DFT results

DFT-PBE gives CaNi6As4 (space group P-6m2) a volume of 14 Å³ per atom.
Stillinger-Weber (force field) predicts that Cd2SSe (space group P3m1, No. 156) has a volume of 26 Å³ per atom.
DFT-PBEsol predicts that Ni2Pd (space group P-3m1, No. 164) (uniaxial strain ε = -1% along [0001]) has a volume of 12 Å³ per atom.
DFT-PBEsol gives HfTiO4 (space group F-43m, No. 216) (+1% biaxial strain parallel to (001)) a volume of 27 Å³ per atom.
PBE+D3(BJ) predicts that GdOBr (space group P4/nmm, No. 129) (-2% biaxial strain parallel to (001)) has a volume of 20 Å³ per atom.
CHGNet 0.3.0 (machine-learned potential) predicts that Ta3Ti2HfN6 (space group Pmm2, No. 25) (uniaxial strain ε = -0.75% along [001]) has a volume of 11 Å³ per atom.
DFT-PBEsol predicts that AlGaIn2Se6 (space group R3, No. 146) has a volume of 23 Å³ per atom.
DFT-PBEsol predicts that Fe4Zr3Sb2 (space group P-62m, No. 189) has a volume of 16 Å³ per atom.